First-principles data

1. ScInS3, sheet: HSE06 hybrid DFT electron affinity 4.1 eV